DFT results

| compound | symmetry | system | method | remark | result |
|---|---|---|---|---|---|
| KAlSiO4 | I-4 | (001) in-plane biaxial strain of -0.5% | mBEEF | - | hole effective mass mh* harmonically averaged over directions 2.510 mₑ; median optical excitation energy 13.95 eV |
| BaMgAg2Nb2O8 | P-3 | - | LAK | doubtful | hole effective mass mh* harmonically averaged over directions 3.083 mₑ |